First-principles data

Ir2BiO6 (11-20) [P-31m], t_film = 5.3 Å by DFT (PBEsol) (remark: not the ground state) -> net magnetization 0.00 Bohr magnetons per atom
Fe3Co2 (110) [P4/mmm], t_film = 4.0 Å by DFT (r2SCAN) -> net magnetization 2.47 Bohr magnetons per atom
MoRu4Co [P-6m2] by hybrid DFT (HSE06) -> net magnetization 0.39 Bohr magnetons per atom
URu2Si2 [I4/mmm] by DFT (PBEsol) (remark: not the ground state) -> net magnetization 0.29 Bohr magnetons per atom
LaVNiP2 (100) [I-4m2], t_film = 5.7 Å by r2SCAN+rVV10 -> net magnetization 0.38 Bohr magnetons per atom
brucite-type H2CoO2 by DFT (r2SCAN) -> net magnetization 0.60 Bohr magnetons per atom
Nb2FeGa3 (10-10) [P6_3/mmc], t_film = 13.1 Å by hybrid DFT (HSE06) -> net magnetization 0.41 Bohr magnetons per atom
VCrPt6 [P4/mmm] by DFT (LDA) -> net magnetization 0.48 Bohr magnetons per atom
FeNi5 [P4/mmm] by DFT (LDA) -> net magnetization 0.96 Bohr magnetons per atom
europium(II) molybdate (EuMoO4) [I4_1/a], (001) surface, t_film = 5.8 Å by hybrid DFT (HSE06) -> net magnetization 1.17 Bohr magnetons per atom
FeZn2 (001) [Cmcm], t_film = 4.2 Å by HISS -> net magnetization 1.00 Bohr magnetons per atom
UPdSn [P6_3/mmc] by PBEsol+SOC -> net magnetization 0.78 Bohr magnetons per atom
HfV2O6 [C2/m] by DFT (PBEsol) -> net magnetization 0.22 Bohr magnetons per atom
KGdS2 [R-3m], (11-20) surface, 8.1 Å film by DFT (r2SCAN) -> net magnetization 1.75 Bohr magnetons per atom
Co3AgCu2 [P3m1], (11-20) surface, 5.1 Å film by DFT (PBEsol) -> net magnetization 0.87 Bohr magnetons per atom
CoCu2Al4 (11-20) [R-3m], t_film = 6.9 Å by DFT (r2SCAN) -> net magnetization 0.19 Bohr magnetons per atom
FeCo4Ni3 (11-20) [R3m], t_film = 6.1 Å by DFT (r2SCAN) -> net magnetization 1.63 Bohr magnetons per atom
TiFe2Rh (110) [F-43m], t_film = 8.3 Å by DFT (PBEsol) (remark: doubtful) -> net magnetization 1.10 Bohr magnetons per atom
Li3CeSb2 [P-3m1], (10-10) surface, 3.9 Å film by hybrid DFT (HSE06) -> net magnetization 0.17 Bohr magnetons per atom
Gd2CoAl4Ge2 [I4/mmm] by DFT (PBEsol) -> net magnetization 1.56 Bohr magnetons per atom
InFe3Ir4O14 [R-3m] by DFT (PBEsol) (remark: not the ground state) -> net magnetization 0.48 Bohr magnetons per atom
triiron silicide (Fe3Si) [P6_3/mmc], (0001) surface, t_film = 4.1 Å by DFT (r2SCAN) -> net magnetization 1.93 Bohr magnetons per atom
MnFe2Ni3 (100) [P4/nmm], t_film = 7.0 Å by DFT (PBEsol) -> net magnetization 1.80 Bohr magnetons per atom
BaCoTaO5 [C2/c], (010) surface, 9.5 Å film by HSE03 -> net magnetization 0.50 Bohr magnetons per atom
Eu2CuAu3Ge4 [C222] by DFT (PBEsol) -> net magnetization 1.36 Bohr magnetons per atom
CrIr3 (0001) [P6_3/mmc], t_film = 6.4 Å by DFT (PBEsol) -> net magnetization 0.01 Bohr magnetons per atom
Mn3Ga4 (10-11) [R-3m], t_film = 7.1 Å by r2SCAN+rVV10 -> net magnetization 1.56 Bohr magnetons per atom
MoCo2 (10-10) [P6_3/mmc], t_film = 12.0 Å by hybrid DFT (HSE06) -> net magnetization 1.36 Bohr magnetons per atom
TiAlO3 [Pnma] by hybrid DFT (HSE06) -> net magnetization 0.20 Bohr magnetons per atom
FeCoHfSi2 (100) [I-4m2], t_film = 3.8 Å by HISS -> net magnetization 0.60 Bohr magnetons per atom
Co4Pt3Pd2Ni [P4/mmm] by hybrid DFT (HSE06) (remark: doubtful: the cells may be in different spin or electronic states, so their differences needn't come from the stated change) -> net magnetization 1.16 Bohr magnetons per atom
Fe3Ga, (10-10)-oriented film, ~13 Å thick, outermost Fe replaced by Co by BEEF-vdW -> net magnetization 1.57 Bohr magnetons per atom